compound	space group	case	method	remark	result
hexagonal Zr2LaN3	P63/mmc, #194	-	DFT-r2SCAN	-	elongation of the equilibrium shape 1.07; flatness of the equilibrium shape 1; share of the equilibrium shape on its main form of face 44 %; mean surface energy of the equilibrium shape 1.61 J/m²; formation energy of a 5 nm particle -1.637 eV per atom; sphericity of the equilibrium shape 0.95
Ca5SnTe6	P-3m1	interstitial H	r2SCAN, against HSE06's band edges	-	defect's donor level, below the conduction-band bottom 1.21 eV; defect's acceptor level, above the valence-band top 0.72 eV; defect's deepest level, from the nearer band edge 0.72 eV; formation energy of interstitial H⁺ at the valence-band top 1.28 eV
triclinic IrAu3Sb4P8F48	P-1, #2	-	HSE06+D3	-	formation energy -2.3 eV per atom
orthorhombic Sn3O4	Pbcn, #60	-	r2SCAN+rVV10	-	formation energy -1.6 eV per atom
rhombohedral AlTa2Ti2C3	R-3m, #166	(10-17) slab	DFT-r2SCAN	-	surface energy 2.4 J/m²
Li2BaSrGa2N4	P21/c	-	r2SCAN+rVV10	-	shear modulus 52 GPa; Young's modulus 131 GPa
hexagonal Pt2PdBa	P63/mmc, #194	-	DFT-r2SCAN	-	density 12.99 g/cm³; energy above competing phases 5 meV/atom; cohesive energy 5.06 eV/atom; states at Fermi level 0.65 per eV per atom
GdIn17GeSe8S9	R3m	-	r2SCAN+rVV10	the magnetic order is undecided	magnetic moment 0.2 μB per atom
orthorhombic PaSiSe	Pnma, #62	-	DFT-r2SCAN	-	magnetic moment 0.0 μB per atom
monoclinic ZrScLa2N4	P2/m, #10	-	DFT-r2SCAN	-	shear modulus 107 GPa; Young's modulus 267 GPa
tetragonal Ba12H5F19	P-42m, #111	-	DFT-HSE06	-	formation energy -3.3 eV per atom
tetragonal HfScAsP	P4/nmm, #129	-	r2SCAN+rVV10	-	bulk modulus 121 GPa